{"formula": "SiO2 on 4H-SiC(0001) and (000-1)", "case": "Si atom (bonded to 4 C at 1.78 to 1.93 Å; 2.3 Å from the defect's centre; 4.4 Å into the 4H-SiC from the interface at the Si face (0001) of 4H-SiC) at a Si vacancy (charge -2; 5.8 Å into the 4H-SiC from the interface at the Si face (0001) of 4H-SiC) in a stack", "xc": "r2SCAN ΔSCF on HSE06 geometries", "remark": "atoms' shifts narrowly missed their lab check; one small model of the interface; the frozen core made Si's shifts 12% too large in test molecules", "Si 2p BE shift vs. the same atom without the defect [eV]": 0.00}
{"formula": "SiO2/Si(001) system with nitrogen incorporation", "case": "Si atom (bonded to 4 O at 1.61 to 1.63 Å; bonded to the added O; 5.7 Å into the amorphous SiO2 from the other interface) at a Si dangling bond (backed by three O) with added OH (charge 0; 5.4 Å into the amorphous SiO2 from the interface) in a stack", "xc": "PBEsol ΔSCF on HSE06 geometries", "remark": "atoms' shifts narrowly missed their lab check; one small model of the interface; the frozen core made Si's shifts 12% too large in test molecules; includes this model's interface dipole", "Si 2p core-level binding-energy shift ΔE_B from the average peak position inside the pristine silicon [eV]": 3.60, "initial-state component of the Si 2p binding-energy shift, referenced to the average peak position inside the pristine silicon [eV]": 1.28, "Si 2p XPS shift, screening part (ref. average peak position inside defect-free silicon) [eV]": 2.32}